Within HSE06, Cs3HSe2O8 (C2/m) is found to have a calculated Eg (direct) of 6.09 eV.
Within PBEsol, the (111) surface of YNiBC (P4/nmm) (no spin) is found to have a γ_surf of 1.69 J/m2.
Within r²SCAN, tetragonal Sc5AlSe4 (I4/m) is found to have a formation energy per atom of -1.50 eV per atom.
The (110) surface of Mg2Te3O8 (C2/c) was studied in r²SCAN, where its γ_surf equals 0.47 J/m2.
Within r²SCAN, cubic FeCo7 (Fm-3m) is found to have a maximum atomic magnetic moment μ_max of 2.93 μ_B, a net magnetization of 2.06 T, an absolute DOS spin polarization at EF of 59 % and a min(E_non-FM) − EFM of 161 meV per magnetic atom.
hexagonal SrYSi4N7 (P6_3mc) was studied in r²SCAN+rVV10, where its density equals 4.20 g/cc, its energy relative to the most stable decomposition products equals -7 meV per atom and its cohesive energy per atom equals 6.09 eV per atom.
Within r²SCAN, the (10-11) surface of Hf5Si3 (P63/mcm) is found to have a γ_surf of 2.20 J/m2.
monoclinic Ni3(PO4)(P2O7) (P2_1/c) was studied in r²SCAN+U, where its bulk modulus B0 equals 66 GPa.
V5Ge3 (I4/mcm) was studied in r²SCAN, where its density equals 7.08 g/cc, its cohesive energy per atom equals 4.78 eV per atom and its D(EF) equals 0.35 per eV per atom.
monoclinic manganese orthoarsenate (Mn3(AsO4)2) (P2_1/c) was studied in r²SCAN+U (remark: the magnetic order is undecided), where its maximum atomic magnetic moment μ_max equals 4.25 μ_B, its net magnetization equals 0.34 T and its min(E_non-FM) − EFM equals -9 meV per magnetic atom.
triclinic Ca5Y3Mn3Ti5O24 (P1) was studied in r²SCAN, where its bulk modulus B0 equals 173 GPa.
Within HSE06, monoclinic SiTeS (C2/m) is found to have a calculated VBM–CBM gap of 2.12 eV.
The (10-12) surface of ZrTa2C3 (P-3m1) was studied in r²SCAN, where its γ_surf equals 1.73 J/m2.
tetragonal Ti2CuGa (P4/mmm) was studied in r²SCAN (remark: the magnetic order is undecided), where its maximum atomic magnetic moment μ_max equals 0.71 μ_B, its net magnetization equals 0.35 T, its absolute DOS spin polarization at EF equals 13 % and its min(E_non-FM) − EFM equals 2 meV per magnetic atom.
CdZnS2 (P-4m2) was studied in the Wannier-Mott model (on r²SCAN's masses and permittivity) (remark: by the Wannier-Mott model), where its Eb (lowest singlet exciton, G0W0 QP levels) equals 0.0536 eV.
Within LDA+U, by the generalised Bloch theorem, monoclinic Ni2Ge3O8 (C2/m) is found to have a generalized Bloch theorem (GBT) stabilization energy of a spin spiral with respect to the lowest-energy collinear configuration of 0.3 meV per magnetic atom and a pitch length of the magnetic spiral calculated with the generalized Bloch theorem of 16 Å.